Task: estimate the HSE06 on r²SCAN geometries result for an O atom (bonded to 1 In, 1 Ga and 1 Zn; 3.13 Å from the defect) at an O vacancy (charge +2; the missing O was bonded to 2 In and 2 Zn; nearest metals Zn at 1.6 Å, Zn at 1.9 Å, In at 2.5 Å, In at 2.6 Å and Ga at 3.0 Å) in amorphous InGaZnO4 (cooled at 270 K/ps) (remark: such values missed their lab check; a learned potential made the glass; includes a lasting rearrangement of the glass).
Answer: quadrupole coupling C_Q of ¹⁷O 5.96 MHz